DFT results

r²SCAN+U gives Na3CuF6 (R-3) a density of 3.34 g/cm³ and an energy above competing phases of 16 meV/atom.